Computed values

DFT-PBE gives ZrV2W3Si3 (Amm2) (remark: doubtful: it includes the strain energy of another functional's geometry) a mixing enthalpy with respect to P6̄2m ZrWSi and P6̄2m VWSi of 32.49 meV per atom.